Simulation summary

[DFT (r2SCAN)] rhombohedral Sr-La-Mg-In compound Sr2LaMg2In2 (R-3m): Mg–In nearest-neighbor distance = 2.92 Å, La–Mg nearest-neighbor distance = 3.36 Å, Sr–In nearest-neighbor distance = 3.58 Å
[r2SCAN+U] orthorhombic rubidium cobalt oxide (Rb2CoO3) (Cmce): Co–O nearest-neighbor distance = 1.75 Å, Rb–O nearest-neighbor distance = 2.86 Å
[r2SCAN+rVV10] monoclinic niobium vanadium telluride (NbVTe4) (P2/m): V–Te nearest-neighbor distance = 2.69 Å, Nb–Te nearest-neighbor distance = 2.77 Å
[DFT (r2SCAN)] orthorhombic Ti-Mn-Ru compound Ti5MnRu6 (Immm): Ti–Ru nearest-neighbor distance = 2.61 Å, Mn–Ru nearest-neighbor distance = 2.67 Å